Q: What does r²SCAN on r²SCAN+rVV10 geometries give for a surface N atom (bonded to 3 Ga, and to C of the adsorbate; level with the adsorbate-free surface's top heavy atom) beside intact adsorbed acetylacetone (enol) on bare (10-10) face of GaN (coverage 1.01 per nm²) (remark: at best metastable, as a reacted form is lower)?
A: The net Bader charge of the nitrogen atom in the ground state is -1.40 e and the N Bader charge (core-hole state, incl. hole charge) is -1.24 e.

Q: What does r²SCAN on r²SCAN+rVV10 geometries give for an N atom (in C8H25N4Sn; bonded to H, 2 C and Sn; donating an H bond to O) of reacted Sn(NMe2)4 (turned into C8H25N4Sn (with H from the slab, on Hf and O)) on hydroxylated monoclinic HfO2 (001) facet with 7.6 μ-OH groups per nm² (coverage 0.95 per nm²) (remark: other products may be lower)?
A: The net Bader charge of the nitrogen atom in the ground state is -1.27 e, the N Bader charge (core-hole state, incl. hole charge) is -1.24 e and the gain in QTAIM electron population of the adsorbate due to the core hole (exaggerates the charge transfer) is 0.17.